{"formula": "α-cristobalite SiO2(101) with 4.9 single silanols per nm²", "case": "band of the Si-O stretch of OH bonded to Si (mixed with the motion of the slab's own bonds; the higher in wavenumber of 2 such; one mode per cell) at the reacting site after the step O-H* + Hf(MeCp)2Me(OMe) → O-Hf(MeCp)2(OMe)* + CH4, 1.6 nm² cell", "xc": "PBEsol", "remark": "not checked against measurements; the product may have lower forms", "infrared band strength per cell for out-of-plane polarisation [km/mol]": 8.6}
{"formula": "otherwise H-passivated Si(001)-(2×1) surface", "case": "band of the antisymmetric N-H stretch of NH2 bonded to Ge (one mode per cell) at the reacting site after the step NH3(g) → NH2* + H* (at the two atoms of one dimer (bare Ge and bare Ge)), 2.4 nm² surface cell", "xc": "rev-vdW-DF2", "remark": "not checked against measurements; the product may have lower forms", "infrared band strength per cell for out-of-plane polarisation [km/mol]": 0.0}